DFT results

formula  case  theory  remark  result
displacement of H2O from [Ru(H2O)6]³⁺ by CH4N2S to form [Ru(CH4N2S)(H2O)5]³⁺ in aqueous solution  ligand, in any protonation state: thiourea  LC-ωPBE-D3(BJ)/SMD//B3LYP-D4 with no outer waters  the same calculation in ωB97M-V/SMD missed its lab check; the method's mean absolute error on like measurements is 8.8 log units  binding constant expressed as log10 K at 25 °C 9.8
the aqueous equilibrium [Cu(NH3)(H2O)4]²⁺ + NH3 ⇌ [Cu(NH3)2(H2O)4]²⁺  -  PBE0-D3(BJ)/SMD//B3LYP-D4 with no outer waters  the same calculation in ωB97M-V/SMD missed its lab check; the method's mean absolute error on like measurements is 8.8 log units  binding constant expressed as log10 K at 25 °C 8.1
aqueous complex formation ([Cu(H2O)6]^2+ + C7H5O2^- = [Cu(C7H5O2)(H2O)5]^+ + H2O)  ligand, in any protonation state: benzoate  ωB97M-V/SMD//B3LYP-D4 with no outer waters  this method missed its lab check; the method's mean absolute error on like measurements is 8.1 log units  binding constant expressed as log10 K at 25 °C 9.1; standard Gibbs free energy of reaction at 25 °C -51.7 kJ/mol
the aqueous equilibrium [Ru(H2O)6]³⁺ + C7H5N2⁻ ⇌ [Ru(C7H6N2)(OH)(H2O)4]²⁺ + H2O  ligand, in any protonation state: benzimidazole  ωB97M-V/C-PCM//B3LYP-D4 with no outer waters  the same calculation in ωB97M-V/SMD missed its lab check  binding constant expressed as log10 K at 25 °C 42.6
formation of [Zn(C3H4N2)(OH)(H2O)3]⁺ from [Zn(H2O)6]²⁺ and C3H3N2⁻ with release of 2 H2O in aqueous solution  ligand, in any protonation state: imidazole  PBE0-D3(BJ)/SMD//B3LYP-D4 with no outer waters  the same calculation in ωB97M-V/SMD missed its lab check; the method's mean absolute error on like measurements is 8.8 log units  binding constant expressed as log10 K at 25 °C 14.7
the aqueous equilibrium [Co(H2O)6]²⁺ + NCS⁻ ⇌ [Co(NCS)(H2O)5]⁺ + H2O  ligand, in any protonation state: thiocyanate  r2SCAN-D4/SMD//B3LYP-D4 with 12 explicit outer waters  the same calculation in ωB97M-V/SMD missed its lab check; the method's mean absolute error on like measurements is 1.9 log units  binding constant expressed as log10 K at 25 °C 5.0
displacement of 2 H2O from [Cu(H2O)6]²⁺(aq) by CO3²⁻(aq) to form [Cu(CO3)(H2O)4](aq)  ligand, in any protonation state: carbonate  ωB97M-V/SMD//B3LYP-D4 with 12 explicit outer waters  this method missed its lab check; the method's mean absolute error on like measurements is 1.8 log units  binding constant expressed as log10 K at 25 °C 10.9; standard Gibbs free energy of reaction at 25 °C -62.4 kJ/mol
substitution of C3H4N2 for H2O in aqueous [Hg(H2O)6]²⁺ to form [Hg(C3H4N2)(H2O)5]²⁺  ligand, in any protonation state: imidazole  ωB97M-V/SMD//B3LYP-D4 with no outer waters  this method missed its lab check; the method's mean absolute error on like measurements is 8.1 log units  binding constant expressed as log10 K at 25 °C 7.7; standard Gibbs free energy of reaction at 25 °C -44.0 kJ/mol
NO2⁻ binding to [Ru(H2O)6]³⁺ in water (giving [Ru(NO2)(H2O)5]²⁺ + H2O)  ligand, in any protonation state: nitrite  r2SCAN-D4/SMD//B3LYP-D4 with 12 explicit outer waters  the same calculation in ωB97M-V/SMD missed its lab check; the method's mean absolute error on like measurements is 1.9 log units  binding constant expressed as log10 K at 25 °C 14.7
aqueous complexation reaction [Sc(H2O)7]³⁺ + NO3⁻ = [Sc(NO3)(H2O)5]²⁺ + 2 H2O  ligand, in any protonation state: nitrate  ωB97M-V/SMD//B3LYP-D4 with 12 explicit outer waters plus a DLPNO-CCSD(T) correction found without them  the same calculation in ωB97M-V/SMD missed its lab check; the method's mean absolute error on like measurements is 2.3 log units; a species may have a lower form  binding constant expressed as log10 K at 25 °C 4.9
inner-sphere complex formation in water ([Ir(H2O)6]³⁺ + Cl⁻ ⇌ [IrCl(H2O)5]²⁺ + H2O)  -  LC-ωPBE-D3(BJ)/SMD//B3LYP-D4 with no outer waters  the same calculation in ωB97M-V/SMD missed its lab check; the method's mean absolute error on like measurements is 8.8 log units; a structure keeps a stray imaginary mode  binding constant expressed as log10 K at 25 °C 16.7
formation of [SbF6]⁻ from [SbF5(H2O)] and F⁻ in water with release of H2O  -  PBE0-D3(BJ)/SMD//B3LYP-D4 with no outer waters  the same calculation in ωB97M-V/SMD missed its lab check; the method's mean absolute error on like measurements is 8.8 log units  binding constant expressed as log10 K at 25 °C 28.0
displacement of 2 H2O from [Fe(H2O)6]²⁺(aq) by C2O4²⁻(aq) to form [Fe(C2O4)(H2O)4](aq)  ligand, in any protonation state: oxalate  ωB97M-V/C-PCM//B3LYP-D4 with no outer waters  the same calculation in ωB97M-V/SMD missed its lab check  binding constant expressed as log10 K at 25 °C 19.2
binding of C2H8N2 to [Au(H2O)4]³⁺ in water to give [Au(C2H8N2)(H2O)2]³⁺ and 2 H2O  ligand, in any protonation state: ethylenediamine  DLPNO-CCSD(T)/CBS//B3LYP-D4 plus ωB97M-V/SMD solvation with no outer waters  the same calculation in ωB97M-V/SMD missed its lab check; the method's mean absolute error on like measurements is 9.5 log units  binding constant expressed as log10 K at 25 °C 52.0
the aqueous equilibrium [Ce(H2O)8]³⁺ + NO3⁻ ⇌ [Ce(NO3)(H2O)8]²⁺  ligand, in any protonation state: nitrate  ωB97M-V/C-PCM//B3LYP-D4 with no outer waters  the same calculation in ωB97M-V/SMD missed its lab check  binding constant expressed as log10 K at 25 °C 4.7
substitution of C5H5N for H2O in aqueous [Zn(H2O)6]²⁺ to form [Zn(C5H5N)(H2O)5]²⁺  ligand, in any protonation state: pyridine  LC-ωPBE-D3(BJ)/SMD//B3LYP-D4 with no outer waters  the same calculation in ωB97M-V/SMD missed its lab check; the method's mean absolute error on like measurements is 8.8 log units  binding constant expressed as log10 K at 25 °C 3.0